Compound  Space group  Case  Method  Result  lab value
B2Te2O9  Pnnn, No. 48  -  HSE06  total magnetic moment per atom 0.00 μ_B/atom  -
MoO3  P-1  -  r2SCAN  calculated VBM–CBM gap 2.03 eV  MoO3 (α, orthorhombic): band gap = 3.0 eV (bulk, approximate value)
TaSi2  I4/mmm  (110) surface  PBEsol  surface energy γ 2.39 J m⁻²  -
Pt2Te3  R-3m  (0001) surface  r²SCAN+D4  surface energy γ 0.22 J m⁻²  -
LiSnBi2Sb  R-3m, No. 166  -  r²SCAN+rVV10  V/N 29.9 A^3/atom  -
Er7In9O24  R-3  -  r2SCAN  electron Fröhlich coupling constant α 1.27; electron Fröhlich polaron binding energy E_pol 89.9 meV; electron large-polaron effective mass 0.397 m_e; mode-averaged longitudinal polar-optical phonon energy 70 meV; high-frequency relative permittivity used in polaron modelling 4.03; ε_static (polaron model input) 11.5  -
Sr2CdO3  P-3m1, No. 164  -  HSE06  calculated VBM–CBM gap 3.62 eV  -
TaV2P  Cmcm  (130) surface  r2SCAN  surface energy γ 2.54 J m⁻²  -
Zr6NbN8  Cmmm  -  r2SCAN  calculated VBM–CBM gap 0.00 eV  -
ordered Sn3As3.5P0.5  C2, No. 5  -  r²SCAN+rVV10  G 27 GPa; elastic modulus (E) 67 GPa  -
Sr2Pb  P-62m, No. 189  -  r²SCAN with spin-orbit coupling  Eg (r2SCAN+SOC) 0.02 eV  -
ordered Na4In0.5Ga8.5N21  Pm, No. 6  -  r2SCAN  mass per unit volume 4.13 g/cm^3; energy above the convex hull of competing phases 51 meV per atom; cohesive energy 4.17 eV per atom  -